Calculated properties

Within ωB97M-V//ωB97X-D3(BJ), the gas-phase ion-pair process e⁻ + InF$_{2}$(OH) → InF$_{2}$⁺ + OH⁻ + e⁻ (remark: not checked against measurements) is found to have a 0 K thermochemical limit for the reaction of 10.68 eV.
Within r2SCAN+rVV10, the reaction Si-H + HBr → Si-Br + H2 of one molecule with one Si-H bond in hydrogenated amorphous silicon carbonitride (SiCN:H) with 39% H (modelled as Si36N22C28H54) (at one 1.47 Å bond picked as typical, with the attacked Si bonded to 1 H and 3 N, and the leaving H to 1 Si, before the molecule comes) (remark: the glass is a bond-switching model) is found to have a Bader charge on Si at the site of attack of 2.98 e and a Bader charge q(H) of the leaving atom of -0.66 e.
Within binary-encounter-Bethe (BEB) theory on Hartree-Fock orbitals with an ωB97M-V threshold, gaseous SbH2(OEt) (name: ethoxodihydridoantimony) (remark: not checked against measurements) is found to have a total electron-impact ionization cross section at 10 eV of 0.0457 Å², a total electron-impact ionization cross section at 12 eV of 0.502 Å², a total electron-impact ionization cross section at 15 eV of 1.77 Å², a total electron-impact ionization cross section at 20 eV of 4.40 Å², a total electron-impact ionization cross section at 30 eV of 8.23 Å² and a total electron-impact ionization cross section at 50 eV of 11.2 Å².
the loss of one Al atom from Al(SiH$_{3}$) to give SiH$_{3}$ in the gas phase was studied in ωB97M-V//ωB97X-D3(BJ) (remark: not checked against measurements), where its bond strength (BDE, 0 K) equals 2.47 eV.
Substitutional fluorine in diamond (C) (-1 charge state with 2 unpaired e⁻) was studied in DFT-HSE06 (remark: from a small supercell, whose images affect the defect strongly), where its shortest F–C interatomic distance equals 1.33 Å, its spring constant for stretching between fluorine and the closest carbon atom equals 31.7 eV/Å², its 2nd to 4th shortest F–C interatomic distance equals 2.00 Å and its F–C stretching force constant for the 2nd to 4th nearest C atoms equals 9.0 eV/Å².
The recoil ejection of W from the surface of bare W(110) surface (kick along the outward normal to the W atom, which has 10 W-W bonds to the surface and is outermost, 0.85 nm² cell at 0 K) was studied in r2SCAN molecular dynamics (remark: this method missed its lab check on differences between elements' cohesive energies; the free atom's calculated spin isn't the real one's), where its critical recoil energy equals 10.7 eV and its minimum recoil energy for ejection over the removal energy at frozen geometry equals 1.05.
Within DFT-r2SCAN, an extra La atom in hydrogenated amorphous silicon carbonitride (SiCN:H) with 39% H (charge +2, mean over cells' lowest sites) (remark: this method missed its lab check; the glass is a bond-switching model) is found to have a distance from La to its nearest neighbor of 2.38 Å.
the (011) head-to-tail 90° domain wall in ferroelectric orthorhombic ZrO$_{2}$ (Pca21) (a twin that exchanges b and c, by the operation (-a,c,b)) was studied in r2SCAN+rVV10, where its ⟨d(Zr)⟩ in the domain interior equals 2.160 Å, its average length of the bonds formed by Zr at the domain boundary equals 2.177 Å and its avg. Zr bond length, DW migration TS equals 2.180 Å.
A rhodium interstitial in α-Al$_{2}$O$_{3}$ [R-3c, rhombohedral] (M$_{tot}$ = 0 μ_B at q = -1, M$_{tot}$ = 1 μ_B at q = -2) was studied in DFT-r2SCAN (remark: the same atoms are lower as another defect; from an extrapolated curve; such barriers missed their lab check, and real ones can be far lower), where its classical barrier to electron trapping by the defect in charge state -1, from configuration-coordinate curves equals 0.23 eV and its ΔE$_{b}$ for e⁻ capture (Marcus), initial charge state -1 equals 0.23 eV.
An O atom (neighbours Zn at 1.93 Å (which has 4 O), Zn at 1.95 Å (4 O), In at 2.14 Å (6 O), Ga at 2.16 Å (5 O); 3.12 Å from the defect) at an O vacancy (charge 0; the missing O was bonded to 1 Ga and 2 Zn; nearest metals Ga at 1.6 Å, Zn at 1.6 Å, Zn at 2.8 Å, Zn at 3.0 Å and Zn at 3.3 Å) in amorphous In-Ga-Zn oxide (In:Ga:Zn = 2:1:1) was studied in LAK with a full core hole on r2SCAN geometries (remark: such values missed their lab check; a learned potential made the glass), where its E$_{onset}$(with defect) − E$_{onset}$(without defect) for the same atom's O K-edge absorption equals 0.25 eV and its O K-edge XAS centroid shift vs. the same atom in the defect-free structure equals 0.24 eV.
Within DFT-r2SCAN, an O atom (bonded to 1 Ga and 3 Zn at 1.87 to 2.12 Å) in a-Ga-Zn-O (cation ratio Ga:Zn = 1:1) (pristine, quenched model 1) (remark: such values missed their lab check; a learned potential made the glass) is found to have a ¹⁷O quadrupole coupling C_Q (eQV_zz/h) of 2.24 MHz and a quadrupolar asymmetry parameter η$_{Q}$ of 0.62.
N on O's site in amorphous In-Ga-Zn oxide (In:Ga:Zn = 10:1:1) was studied in DFT-r2SCAN (remark: a learned potential made the glass; not checked against measurements, and a related check on crystals missed; a single hole may be bound too weakly), where its standard deviation over sites of the effective correlation energy U equals 0.51 eV.